Computed values

Formula, Symmetry, Case, Theory, Result
IrSi₂, Cmce, 193Ir Mössbauer parameters, r²SCAN, quadrupole splitting (Ir) -0.72 mm/s; field gradient Vzz (Ir) -4.60 ×10²¹ V/m²; field gradient's asymmetry (Ir) 0.31
EuPuF₆, Fm3̄m, -, HSE06, theoretical least direct gap 0.18 eV
NZP-type KHf₂(PO₄)₃, -, at 300 K, r²SCAN, heat capacity weighted anharmonic linewidth percent of frequency 4.1
AuBiAs₂, C2/m, 197Au Mössbauer parameters, r²SCAN, quadrupole splitting (Au) -2.20 mm/s; field gradient Vzz (Au) -18.6 ×10²¹ V/m²; field gradient's asymmetry (Au) 0.83
ZnSnVF₆, P3̄1c, -, r²SCAN + SOC, magnetic anisotropy constant 0.011 MJ/m³
TaNiIrAl, I4̄m2, -, r²SCAN + SOC, "orbital moments (spins along c, Ta) 0.000 μB; orbital moments (spins along c, Ir) 0.033 μB; orbital moments (spins along a, Ir) 0.007 μB"
YP₃O₉, C222₁, -, r²SCAN, "rms displacement at 298 K (O, a) 0.111 Å; rms displacement at 298 K (O, b) 0.107 Å; rms displacement at 298 K (O, c) 0.112 Å"
B₆C, R3̄m, -, HSE06 + SOC, undoped conductivity over relaxation time (300 K) 0.48 ×10¹⁸ per Ω m s; undoped conductivity over relaxation time (600 K) 4.2 ×10¹⁸ per Ω m s; undoped conductivity over relaxation time (900 K) 9.9 ×10¹⁸ per Ω m s
FeCoRh₆, P4/mmm, -, r²SCAN + SOC, magnetic anisotropy constant 0.25 MJ/m³; magnetic anisotropy energy 0.084 meV per magnetic atom; magnetic anisotropy field 0.72 T; magnetic hardness parameter 0.64; bound on the energy product 155 kJ/m³
Fe₃NiRh₁₂, P4/mmm, -, r²SCAN + SOC, magnetic anisotropy constant -0.88 MJ/m³; magnetic anisotropy energy -0.29 meV per magnetic atom
V₃Cr₂Ga₃, Imm2, -, r²SCAN, spin wave stiffness 3520 meV Å²; exchange stiffness 29 pJ/m
Fe7Co, P2/m, -, r²SCAN + SOC, magnetic anisotropy constant 0.20 MJ/m³; magnetic anisotropy energy 0.014 meV per magnetic atom; magnetic anisotropy field 0.20 T; magnetic hardness parameter 0.20; bound on the energy product 366 kJ/m³